Calculated properties

1. Pt6Cu2B [P-62m]: r2SCAN bulk modulus K 231 GPa
2. trigonal Al5GeSe4 [P-3m1]: r2SCAN bulk modulus K 23 GPa
3. monoclinic Ca4I12LiNaRb2 [C2/m]: r²SCAN+rVV10 bulk modulus K 14 GPa
4. orthorhombic iridium boride IrB2 [Pmmn]: r2SCAN bulk modulus K 290 GPa
5. Co2Cr3O12 [Pbcn]: r2SCAN bulk modulus K 86 GPa
6. rhombohedral sodium scandium indium sulfide Na2ScInS4 [R-3m]: r²SCAN+rVV10 bulk modulus K 57 GPa
7. Ni5Ga2SiB2 [P4/mbm]: r2SCAN bulk modulus K 196 GPa
8. Pb4PtIr3O13 [R3m]: r2SCAN bulk modulus K 166 GPa